[DFT-r2SCAN] Sr2AuZn (P21/m): reflectivity (450 nm) = 49 %, reflectivity (550 nm) = 58 %, reflectivity (633 nm) = 69 %, reflectivity (650 nm) = 70 %
[DFT-r2SCAN] MnPdPt4As (P4/mmm): reflectivity (450 nm) = 60 %, reflectivity (550 nm) = 61 %, reflectivity (633 nm) = 63 %, reflectivity (650 nm) = 63 %
[DFT-r2SCAN] Y3Al11 (Immm): reflectivity (450 nm) = 65 %, reflectivity (550 nm) = 65 %, reflectivity (633 nm) = 65 %, reflectivity (650 nm) = 65 %
[DFT-r2SCAN] Hf2Au (I4/mmm): reflectivity (450 nm) = 48 %, reflectivity (550 nm) = 51 %, reflectivity (633 nm) = 53 %, reflectivity (650 nm) = 53 %
[DFT-r2SCAN] ScVP (P4/nmm): reflectivity (450 nm) = 44 %, reflectivity (550 nm) = 50 %, reflectivity (633 nm) = 53 %, reflectivity (650 nm) = 54 %
[DFT-r2SCAN] LaMg3Ni2 (C2/m): reflectivity (450 nm) = 61 %, reflectivity (550 nm) = 63 %, reflectivity (633 nm) = 61 %, reflectivity (650 nm) = 60 %
[r2SCAN+U] CsV2WO8 (P-3m1): reflectivity (450 nm) = 12 %, reflectivity (550 nm) = 8 %, reflectivity (633 nm) = 6 %, reflectivity (650 nm) = 6 %
[DFT-r2SCAN] BaMgZn4Al2 (R-3m): reflectivity (450 nm) = 69 %, reflectivity (550 nm) = 63 %, reflectivity (633 nm) = 62 %, reflectivity (650 nm) = 62 %
[DFT-r2SCAN] Rh2InSi (Pmmn): reflectivity (450 nm) = 44 %, reflectivity (550 nm) = 50 %, reflectivity (633 nm) = 51 %, reflectivity (650 nm) = 51 %
[DFT-r2SCAN] TbTl (Pm-3m): reflectivity (450 nm) = 62 %, reflectivity (550 nm) = 64 %, reflectivity (633 nm) = 62 %, reflectivity (650 nm) = 63 %
[DFT-r2SCAN] Ti2VGa (P4/mmm): reflectivity (450 nm) = 56 %, reflectivity (550 nm) = 52 %, reflectivity (633 nm) = 53 %, reflectivity (650 nm) = 54 %
[DFT-r2SCAN] Ni7GaB2 (I4/mmm): reflectivity (450 nm) = 56 %, reflectivity (550 nm) = 59 %, reflectivity (633 nm) = 60 %, reflectivity (650 nm) = 62 %
[DFT-r2SCAN] Ni6Cu5Si (Cmmm): reflectivity (450 nm) = 53 %, reflectivity (550 nm) = 60 %, reflectivity (633 nm) = 64 %, reflectivity (650 nm) = 65 %
[DFT-r2SCAN] VRh3 (P63/mmc): reflectivity (450 nm) = 74 %, reflectivity (550 nm) = 73 %, reflectivity (633 nm) = 73 %, reflectivity (650 nm) = 72 %
[DFT-r2SCAN] Co5Ir (P-62m): reflectivity (450 nm) = 66 %, reflectivity (550 nm) = 68 %, reflectivity (633 nm) = 66 %, reflectivity (650 nm) = 66 %
[DFT-r2SCAN] Ca4Cu3Si (Pmm2): reflectivity (450 nm) = 42 %, reflectivity (550 nm) = 52 %, reflectivity (633 nm) = 53 %, reflectivity (650 nm) = 55 %
[DFT-r2SCAN] Sc2Au8Ga (Immm): reflectivity (450 nm) = 53 %, reflectivity (550 nm) = 62 %, reflectivity (633 nm) = 65 %, reflectivity (650 nm) = 66 %
[DFT-r2SCAN] BaMg2Au4Al (R-3m): reflectivity (450 nm) = 70 %, reflectivity (550 nm) = 63 %, reflectivity (633 nm) = 65 %, reflectivity (650 nm) = 66 %
[DFT-r2SCAN] V4ZnC3 (P63/mmc): reflectivity (450 nm) = 48 %, reflectivity (550 nm) = 57 %, reflectivity (633 nm) = 59 %, reflectivity (650 nm) = 60 %
[r2SCAN+rVV10] PtRhTe3 (R-3m): reflectivity (450 nm) = 59 %, reflectivity (550 nm) = 56 %, reflectivity (633 nm) = 54 %, reflectivity (650 nm) = 54 %
[DFT-r2SCAN] Ru2HfGa (Fm-3m): reflectivity (450 nm) = 33 %, reflectivity (550 nm) = 52 %, reflectivity (633 nm) = 47 %, reflectivity (650 nm) = 45 %
[DFT-r2SCAN] Pd5Bi4 (C2/m): reflectivity (450 nm) = 59 %, reflectivity (550 nm) = 62 %, reflectivity (633 nm) = 63 %, reflectivity (650 nm) = 63 %
[DFT-r2SCAN] SrCa2Mg9 (R-3m): reflectivity (450 nm) = 72 %, reflectivity (550 nm) = 72 %, reflectivity (633 nm) = 74 %, reflectivity (650 nm) = 75 %
[DFT-r2SCAN] Sc2Rh5SiB2 (P4/mbm): reflectivity (450 nm) = 43 %, reflectivity (550 nm) = 48 %, reflectivity (633 nm) = 47 %, reflectivity (650 nm) = 47 %
[DFT-r2SCAN] YVSi (P4/nmm): reflectivity (450 nm) = 47 %, reflectivity (550 nm) = 47 %, reflectivity (633 nm) = 52 %, reflectivity (650 nm) = 52 %
[DFT-r2SCAN] Ba2Rh5Ge4 (Fmmm): reflectivity (450 nm) = 42 %, reflectivity (550 nm) = 48 %, reflectivity (633 nm) = 51 %, reflectivity (650 nm) = 53 %
[DFT-r2SCAN] Sc3Pd4Cu (R-3m): reflectivity (450 nm) = 36 %, reflectivity (550 nm) = 39 %, reflectivity (633 nm) = 42 %, reflectivity (650 nm) = 44 %
[DFT-r2SCAN] ThPuP2 (R-3m): reflectivity (450 nm) = 33 %, reflectivity (550 nm) = 33 %, reflectivity (633 nm) = 29 %, reflectivity (650 nm) = 30 %
[DFT-r2SCAN] Ca2AlSi2 (P4/mbm): reflectivity (450 nm) = 49 %, reflectivity (550 nm) = 49 %, reflectivity (633 nm) = 40 %, reflectivity (650 nm) = 41 %
[DFT-r2SCAN] LaIrAs (P63/mmc): reflectivity (450 nm) = 44 %, reflectivity (550 nm) = 41 %, reflectivity (633 nm) = 42 %, reflectivity (650 nm) = 44 %
[DFT-r2SCAN] Rh2CoSb (I4/mmm): reflectivity (450 nm) = 55 %, reflectivity (550 nm) = 56 %, reflectivity (633 nm) = 53 %, reflectivity (650 nm) = 53 %
[DFT-r2SCAN] Sc3NiSi2 (Pnma): reflectivity (450 nm) = 44 %, reflectivity (550 nm) = 48 %, reflectivity (633 nm) = 51 %, reflectivity (650 nm) = 52 %